DFT results

near-interface trivalent silicon (two Si back bonds, one O back bond), HfSiO4 on Si(001), 0.7 Å into the Si from interface 1, the upper (001) face of Si against HfSiO4, total charge -1, reaction: Si-H + H in a bond of the channel → bare Si + H2
functional: HISS
remark: one path at one site in one model; the bonds that change differ from those named; the reactants have a lower arrangement; the same calculation in HSE06 missed its lab check
energy of the initial state relative to the neutral dangling bond alone, H2 in the gas and an electron at the conduction edge of Si: -0.45 eV